{"formula": "amorphous SiO2 with 4.1 OH/nm²", "case": "reaction OH* + OctPO3H2 → C8H18O3P* + H2O (OctPO3H2 = octylphosphonic acid), 2.90 nm² periodic slab, gas held at 10 Pa", "xc": "transition-state theory on rev-vdW-DF2//r²SCAN+rVV10", "remark": "this method missed its lab check on sticking probabilities; one patch of a glass that a learned potential made; the slab has a lower form; with estimated vibrations", "Arrhenius Ea of the reaction from the adsorbed state at 250 °C [eV]": 0.96, "log k (base 10, k in s⁻¹) for the surface reaction from the adsorbed state at 250 °C": 2.5, "log10 of the reverse rate constant in s⁻¹ at 250 °C": 7.7, "base-10 logarithm of the reactive sticking coefficient, 250 °C": -3.2}